{"formula": "AlGaInP3", "sg": "No. 156", "case": "biaxially strained by -2% in the (0001) plane", "xc": "DFT (PBE)", "energy relative to the unstrained structure [meV atom⁻¹]": 9.236, "direction-averaged in-plane stress σ_ip (positive for tension) [GPa]": -3.358}
{"formula": "4H-ZnS", "sg": "P63mc", "case": "-4.5% biaxial strain in the (0001) plane", "xc": "Stillinger-Weber (force field)", "energy relative to the unstrained structure [meV atom⁻¹]": 49.77, "direction-averaged in-plane stress σ_ip (positive for tension) [GPa]": -11.86}
{"formula": "Mg3PAs", "sg": "Cmme", "case": "-1.2% uniaxial strain along [001]", "xc": "DFT (PBEsol)", "energy relative to the unstrained structure [meV atom⁻¹]": 0.885, "uniaxial tensile stress (negative in compression) [GPa]": -1.046}
{"formula": "Nb3TaP4", "sg": "No. 25", "case": "biaxially strained by +1.2% in the (010) plane", "xc": "MACE-MPA-0 (machine-learned potential)", "energy relative to the unstrained structure [meV atom⁻¹]": 4.989, "direction-averaged in-plane stress σ_ip (positive for tension) [GPa]": 4.197}
{"formula": "Mo3W4Ta", "sg": "No. 65", "case": "uniaxial strain ε = -1% along [010]", "xc": "EAM (force field)", "energy relative to the unstrained structure [meV atom⁻¹]": 1.735, "uniaxial tensile stress (negative in compression) [GPa]": -3.457}
{"formula": "CsO3Cl", "sg": "No. 160", "case": "biaxially strained by +1.5% in the (11-20) plane", "xc": "PBE+D3(BJ)", "energy relative to the unstrained structure [meV atom⁻¹]": 0.823, "direction-averaged in-plane stress σ_ip (positive for tension) [GPa]": 0.408}
{"formula": "Ga2TeSe", "sg": "No. 160", "case": "under biaxial strain of +2% in the (0001) plane, other dimensions fixed", "xc": "DFT-LDA", "energy relative to the unstrained structure [meV atom⁻¹]": 6.978, "direction-averaged in-plane stress σ_ip (positive for tension) [GPa]": 2.048}
{"formula": "Ge5Si3", "sg": "R3m", "case": "+1.5% uniaxial strain along [0001]", "xc": "Tersoff (force field)", "energy relative to the unstrained structure [meV atom⁻¹]": 2.375, "uniaxial tensile stress (negative in compression) [GPa]": 2.357}
{"formula": "ZrHf3", "sg": "No. 25", "case": "biaxially strained by +1.2% in the (010) plane", "xc": "PET-OMat-S (machine-learned potential)", "energy relative to the unstrained structure [meV atom⁻¹]": 3.893, "direction-averaged in-plane stress σ_ip (positive for tension) [GPa]": 2.276}
{"formula": "Si4GeC3", "sg": "No. 215", "case": "biaxially strained by -2% in the (001) plane", "xc": "PET-MAD-S 1.6 (machine-learned potential)", "energy relative to the unstrained structure [meV atom⁻¹]": 10.78, "direction-averaged in-plane stress σ_ip (positive for tension) [GPa]": -7.014}
{"formula": "Ge7Si3", "sg": "No. 160", "case": "uniaxial strain ε = +3% along [0001]", "xc": "GFN1-xTB (tight binding)", "energy relative to the unstrained structure [meV atom⁻¹]": 7.140, "uniaxial tensile stress (negative in compression) [GPa]": 3.152}
{"formula": "Ge2As2Te5", "sg": "No. 164", "case": "biaxially strained by +1.2% in the (0001) plane", "xc": "rVV10", "energy relative to the unstrained structure [meV atom⁻¹]": 2.051, "direction-averaged in-plane stress σ_ip (positive for tension) [GPa]": 0.925}